Computed values

| crystal | symmetry | case | theory | remark | result |
|---|---|---|---|---|---|
| Ba3SrNi4O8 | Imm2 | -0.5% uniaxial strain along [001] | PBEsol | doubtful | electron effective mass 1.83 m_e |
| CrPt4 | P-1 | -3.6% biaxial strain in the (100) plane | r²SCAN | - | density of states within about 0.4 eV of the Fermi level 1.066 states/eV per atom; largest spin moment on one atom 2.984 μB |